DFT results

| Formula | Space group | System | Theory | Remark | Result |
|---|---|---|---|---|---|
| aluminium nitride | - | Ge incorporated on the Al sublattice paired with Zr incorporated on the Al sublattice, charge +1, spin 1/2, about Cs symmetry, nucleus: N with 3 Al at 1.84 to 1.88 Å and 1 Zr at 2.14 Å, 2.14 Å from the atom with the most spin | r²SCAN on HSE06 geometries | this charge is never the stable one; in a test radical the isotropic part was over 25% off the all-electron value | isotropic ¹⁴N hyperfine coupling a 3.60 MHz; axial ¹⁴N hyperfine coupling b (A∥ = a + 2b) 1.98 MHz |
| gallium mononitride | - | As incorporated on the N sublattice paired with Mg incorporated on the Ga sublattice, charge 0, spin 1/2, about C3v symmetry, nucleus: N with 3 Ga at 1.91 to 1.93 Å and 1 Mg at 2.00 Å, 3.24 Å from the atom with the most spin, mean of 3 alike | DD-PBE0 on HSE06 geometries | - | isotropic ¹⁴N hyperfine coupling a 7.03 MHz; axial ¹⁴N hyperfine coupling b (A∥ = a + 2b) 3.47 MHz; quadrupole coupling eQVzz/h of ¹⁴N -1.85 MHz; net spin on the atom (in its Voronoi cell) 0.066 electrons |
| cubic boron nitride | F$\bar{4}$3m | Mg incorporated on the B sublattice, charge +1, spin 1, about C3v symmetry, nucleus: N with 3 B at 1.51 to 1.53 Å and 1 Mg at 1.85 Å, with the most spin, mean of 3 alike | DD-PBE0 on HSE06 geometries | probably depends on the cell's size | isotropic ¹⁴N hyperfine coupling a 5.76 MHz; axial ¹⁴N hyperfine coupling b (A∥ = a + 2b) 8.17 MHz; quadrupole coupling eQVzz/h of ¹⁴N -0.58 MHz; net spin on the atom (in its Voronoi cell) 0.290 electrons |
| beta-trisilicon tetranitride | P6$_3$/m | Mg incorporated on the Si sublattice paired with P incorporated on the Si sublattice, charge 0, spin 1/2, about C1 symmetry, nucleus: N with 3 Si at 1.74 to 1.77 Å, 2.81 Å from the atom with the most spin | PBEsol on HSE06 geometries | - | isotropic ¹⁴N hyperfine coupling a 4.96 MHz; axial ¹⁴N hyperfine coupling b (A∥ = a + 2b) 6.41 MHz; quadrupole coupling eQVzz/h of ¹⁴N -1.12 MHz; net spin on the atom (in its Voronoi cell) 0.122 electrons |